Simulation summary

Q: What does optB86b-vdW on r2SCAN geometries give for Mg on Au's site in AuAl2 (Fm-3m) (remark: not checked against measurements)?
A: The heat of solution of magnesium (references: bulk Mg and bulk Au) is 2.93 eV.

Task: estimate the r2SCAN result for interstitial Co in amorphous ZrSiO4 (in the 0 charge state, mean over the most stable site of each cell) (remark: not checked against measurements; a learned potential made the glass; charge or spin leaves the guest in some cells).
Answer: E_sol (ref. bulk Co) 2.04 eV and E_sol (ref. free Co atom) -2.59 eV

Q: What does optB86b-vdW on r2SCAN geometries give for Cr on Si's site in RuSi (Pm-3m) (remark: not checked against measurements)?
A: The heat of solution of chromium (references: bulk Cr and bulk Si) is 0.97 eV.

Task: estimate the DD-PBE0 on r2SCAN geometries result for interstitially incorporated Rh in H-containing amorphous SiBCN (8% H) (q = -1, EF = Eg/2 above the VBM, average of the lowest-energy sites of all cells) (remark: not checked against measurements; the glass is a bond-switching model; the guest binds to a flaw of the glass in some cells; the glass settled further in some cells).
Answer: E_sol (ref. free Rh atom) -4.30 eV

Q: What does PBEsol on r2SCAN geometries give for Ge on W's site in WSi2 (I4/mmm) (remark: not checked against measurements; may not be converged with the cell's size)?
A: The heat of solution of germanium (references: bulk Ge and bulk W) is 5.24 eV.

Task: estimate the PBEsol on r2SCAN geometries result for an extra Ge atom in porous organosilicate glass (SiCOH) with two methyl groups to three Si (in the 0 charge state, mean over the most stable site of each cell) (remark: not checked against measurements; the glass is a bond-switching model).
Answer: E_sol (ref. bulk Ge) 1.76 eV and E_sol (ref. free Ge atom) -2.39 eV

Task: estimate the RPBE on r2SCAN geometries result for Cd on Si's site in TaSi2 (P6222) (rich limits set by the pure elements or spontaneous vacancies, ignoring other compounds) (remark: not checked against measurements).
Answer: heat of solution of bulk cadmium at the Ta-rich limit 1.47 eV and heat of solution of bulk cadmium at the Si-rich limit 2.14 eV

Q: What does r2SCAN+rVV10 on rescaled r2SCAN geometries give for F at a vacancy trap on the Ti sublattice of TiTaN2 (I41/amd) (F adjacent to 6 N, 2 Ta, 1 Ti (vacancy creation included, F from HF → H2 release, removed Ti to the pure element)) (remark: not checked against measurements; the real crystal is probably full of vacancies, unlike this ideal one)?
A: The solution energy without ZPE correction is 3.48 eV and the energy of solution corrected for zero-point vibrations using r2SCAN frequencies is 3.44 eV.

Task: estimate the PBEsol on r2SCAN geometries result for Si on Al's site in ScAl (Pm-3m) (remark: not checked against measurements).
Answer: heat of solution of silicon (references: bulk Si and bulk Al) -0.13 eV

Task: estimate the optB86b-vdW on r2SCAN geometries result for Os on W's site in WC (P-6m2) (rich limits set by the pure elements or spontaneous vacancies, ignoring other compounds) (remark: not checked against measurements).
Answer: heat of solution of bulk osmium at the W-rich limit 1.10 eV and heat of solution of bulk osmium at the C-rich limit 0.61 eV

Task: estimate the r2SCAN result for a single Be impurity in carbon-doped silicon oxide (SiCOH) with 25% CH2 bridging (in the 0 charge state, mean over the most stable site of each cell) (remark: not checked against measurements; the glass is a bond-switching model).
Answer: E_sol (ref. bulk Be) 0.79 eV and E_sol (ref. free Be atom) -3.00 eV

Q: What does optB86b-vdW on r2SCAN geometries give for Y_Ti in TiN (Fm-3m) (Δμi ≤ 0 and vacancy E_f ≥ 0 as the only bounds on the rich limits, no limits from other compounds) (remark: not checked against measurements)?
A: The heat of solution of bulk yttrium at the Ti-rich limit is 0.57 eV and the heat of solution of bulk yttrium at the N-rich limit is -1.94 eV.

Task: estimate the r2SCAN result for Sc_Ni in Ni2Si (Pnma) (lowest-energy inequivalent site) (remark: not checked against measurements).
Answer: heat of solution of scandium (references: bulk Sc and bulk Ni) 0.50 eV

Q: What does optB86b-vdW on r2SCAN geometries give for Re_i in NbSi2 (P6222) (remark: not checked against measurements)?
A: The solution energy of Re relative to bulk Re is 3.81 eV.

Task: estimate the r2SCAN result for a gold substitutional on nitrogen in niobium subnitride (P-31m) (lowest-energy inequivalent site, rich limits bounded by the elemental phases or spontaneous vacancy formation, competing compounds not considered) (remark: not checked against measurements).
Answer: heat of solution of bulk gold at the Nb-rich limit 4.92 eV and heat of solution of bulk gold at the N-rich limit 8.07 eV

Q: What does RPBE on r2SCAN geometries give for Ca_Ni in NiSi2 (Fm-3m) (Δμi ≤ 0 and vacancy E_f ≥ 0 as the only bounds on the rich limits, no limits from other compounds) (remark: not checked against measurements)?
A: The heat of solution of bulk calcium at the Ni-rich limit is 5.15 eV and the heat of solution of bulk calcium at the Si-rich limit is 4.21 eV.